Simulation summary

With r²SCAN+rVV10, we obtain for the reaction HfCp2Me2 → Hf(C5H5)2Me* + Me* (HfCp2Me2 = bis(cyclopentadienyl)dimethylhafnium) at a full inhibitor layer of pyridine (bound by pyridine → C5H4N* + ½ H2; 4.7 per nm²), less one molecule per cell, on clean tungsten (110) surface (simulation cell cross-section 1.48 nm²) (remark: not checked against measurements; an unconfirmed saddle) a transition-state energy (relative to the separated reactants) of 1.01 eV, an activation barrier (from the adsorbed state) of 2.26 eV and a shift of the transition-state energy by the inhibitor (inhibited less uninhibited surface, each at its best site) of 3.41 eV.

With optB88-vdW//r²SCAN+rVV10, we obtain for the reaction [C4H9O3P]H* + Hf(MeCp)2Me(OMe) → [C4H9O3P]Hf(MeCp)2(OMe)* + CH4 (Hf(MeCp)2Me(OMe) = methoxo(methyl)bis(methylcyclopentadienyl)hafnium) at a full inhibitor layer of butylphosphonic acid (bound by BuPO3H2 + OH* → PC4H10O3* + H2O; 3.4 per nm²) on a-SiO$_{2}$ (4.1 OH/nm²) (simulation cell cross-section 1.45 nm²) (remark: not checked against measurements; one patch of a glass that a learned potential made; the slab has a lower form; the top may be a constrained point on the way into the layer) a transition-state energy (relative to the separated reactants) of 0.17 eV.

With r²SCAN+rVV10, we obtain for the reaction [C11H19O2]* + HfCp(NMe2)3 → NMe2* + [C11H19O2]Hf(C5H5)(NMe2)2 (HfCp(NMe2)3 = (cyclopentadienyl)tris(dimethylamido)hafnium) at a full inhibitor layer of 2,2,6,6-tetramethyl-3,5-heptanedione (enol) (bound by Hthd + NH2* → C11H19O2* + NH3; 1.7 per nm²) on amorphous Si$_{3}$N$_{4}$ film surface with NH$_{2}$ and NH site densities of 4.3 and 4.3 nm⁻², respectively (simulation cell cross-section 1.16 nm²) (remark: not checked against measurements; from a constrained structure, not a true saddle; its edge-sharing tetrahedra may be unusually reactive; one patch of a glass that a learned potential made; the slab has a lower form) a transition-state energy (relative to the separated reactants) of 6.86 eV and an activation barrier (from the adsorbed state) of 7.59 eV.

With optB88-vdW//r²SCAN+rVV10, we obtain for the reaction Ru(cymene)(chd) → C16H21Ru* + H* (by C-H scission; Ru(cymene)(chd) = (1,3-cyclohexadiene)(p-cymene)ruthenium) at a full inhibitor layer of (dimethylamino)trimethylsilane (bound by SiMe3(NMe2) → SiC5H14N* + ½ H2; 1.9 per nm²) on bare Ru(0001) (1.57 nm² cell) (remark: not checked against measurements; the inhibitors move aside, over an unknown barrier) a transition-state energy (relative to the separated reactants) of 1.10 eV, an activation barrier (from the adsorbed state) of 1.86 eV, a shift of the transition-state energy by the inhibitor (inhibited less uninhibited surface, each at its best site) of 2.84 eV and a reaction energy (from the separated reactants to the adsorbed products) of 0.83 eV.

Calculations on the reaction O-H* + Ru(EtCp)2 → O-Ru(EtCp)* + EtCpH (Ru(EtCp)2 = bis(ethylcyclopentadienyl)ruthenium) at a full inhibitor layer of bis(dimethylamino)dimethylsilane (bound by SiMe2(NMe2)2 + H* → SiC4H12N* + C2H7N; 1.8 per nm²), less one molecule per cell, on amorphous Al2O3 with 7.2 OH per nm² (1.11 nm² cell) with r²SCAN+rVV10 (remark: not checked against measurements; an unconfirmed saddle; one patch of a glass that a learned potential made; the slab has a lower form) yield a transition-state energy (relative to the separated reactants) of 0.79 eV, an activation barrier (from the adsorbed state) of 1.97 eV and a shift of the transition-state energy by the inhibitor (inhibited less uninhibited surface, each at its best site) of -0.07 eV.

Calculations on the reaction MoO2Cl2 → MoO2Cl* + Cl* at a full inhibitor layer of butanethiol (bound by BuSH + OH* → C4H9S* + H2O; 3.3 per nm²) on a-HfO$_{2}$ (6.7 OH/nm²) (simulation cell cross-section 1.19 nm²) with rev-vdW-DF2//r²SCAN+rVV10 (remark: not checked against measurements; from a constrained structure, not a true saddle; one patch of a glass that a learned potential made) yield a transition-state energy (relative to the separated reactants) of -0.46 eV, an activation barrier (from the adsorbed state) of 0.59 eV and a shift of the transition-state energy by the inhibitor (inhibited less uninhibited surface, each at its best site) of 0.88 eV.